Calculated properties

Zr2NiSiP (P63/mmc) | r2SCAN meta-GGA | zirconium 4d density of states at the Fermi energy per eV per zirconium atom 0.76 | nickel 3d density of states at the Fermi energy per eV per nickel atom 0.50 | silicon 3p density of states at the Fermi energy per eV per silicon atom 0.20 | phosphorus 3p density of states at the Fermi energy per eV per phosphorus atom 0.11
orthorhombic MnMo₂V₃ (Cmmm) | r2SCAN meta-GGA | vanadium 3d density of states at the Fermi energy per eV per vanadium atom 0.43 | molybdenum 4d density of states at the Fermi energy per eV per molybdenum atom 0.31 | manganese 3d density of states at the Fermi energy per eV per manganese atom 0.40
monoclinic SnP₄ (P2₁/c) | r2SCAN meta-GGA | tin 5s density of states at the Fermi energy per eV per tin atom 0.040 | tin 5p density of states at the Fermi energy per eV per tin atom 0.21 | phosphorus 3p density of states at the Fermi energy per eV per phosphorus atom 0.11
orthorhombic Ir₃Co₂Ca₂B₄ (Fmmm) | r2SCAN meta-GGA | calcium 3d density of states at the Fermi energy per eV per calcium atom 0.18 | cobalt 3d density of states at the Fermi energy per eV per cobalt atom 0.61 | iridium 5d density of states at the Fermi energy per eV per iridium atom 0.49 | boron 2p density of states at the Fermi energy per eV per boron atom 0.33
TaSn2 (I4/mcm) | r2SCAN meta-GGA | tantalum 5d density of states at the Fermi energy per eV per tantalum atom 0.97 | tin 5s density of states at the Fermi energy per eV per tin atom 0.041 | tin 5p density of states at the Fermi energy per eV per tin atom 0.34
tetragonal Ga₄Ta₂Y (I4/mmm) | r2SCAN meta-GGA | yttrium 4d density of states at the Fermi energy per eV per yttrium atom 0.43 | tantalum 5d density of states at the Fermi energy per eV per tantalum atom 0.71 | gallium 4s density of states at the Fermi energy per eV per gallium atom 0.013 | gallium 4p density of states at the Fermi energy per eV per gallium atom 0.12
orthorhombic PdV₅ (Cmmm) | r2SCAN meta-GGA | vanadium 3d density of states at the Fermi energy per eV per vanadium atom 0.81 | palladium 4d density of states at the Fermi energy per eV per palladium atom 0.27
monoclinic InZn₂Sc₈ (C2/m) | r2SCAN meta-GGA | scandium 3d density of states at the Fermi energy per eV per scandium atom 0.88 | zinc 3d density of states at the Fermi energy per eV per zinc atom 0.015 | indium 5s density of states at the Fermi energy per eV per indium atom 0.015 | indium 5p density of states at the Fermi energy per eV per indium atom 0.35